Computed values

MnNbO3F [P21/m, no. 11] by r2SCAN+U → 2p orbital population per F atom (occupied states) 5.7, normalized first moment of the occupied F 2p projected density of states about the VBM -4.74 eV
iron phosphide FeP3 [Im-3, no. 204] by r²SCAN → CIELAB lightness 70, CIE a* -1, b* coordinate in CIELAB colour space -4, chroma in the CIE L*a*b* colour space 4
Zn2Fe(PO4)2·4H2O [P21/c, no. 14] by r2SCAN+U → mean atoms-in-molecules (AIM) basin volume for Zn 10.4 Å^3, mean atoms-in-molecules (AIM) basin volume for Fe 9.8 Å^3, mean atoms-in-molecules (AIM) basin volume for H 1.8 Å^3, mean atoms-in-molecules (AIM) basin volume for P 2.8 Å^3, mean atoms-in-molecules (AIM) basin volume for O 15.5 Å^3
Pb2SbBr [R-3m, no. 166] by r2SCAN+rVV10 → CIELAB lightness 78, CIE a* 0.00, b* coordinate in CIELAB colour space -3, chroma in the CIE L*a*b* colour space 3